First-principles data

When MoAl3 (phase not stated) is measured, the band gap is 0 eV (metallic, no gap). DFT (PBEsol) gives intermetallic MoAl3 [P63/mmc, hexagonal] a theoretical energy band gap of 0.00 eV. hybrid DFT (HSE06) gives calcium manganese oxide (CaMn2O5) [Pmmn, orthorhombic] a theoretical energy band gap of 2.33 eV.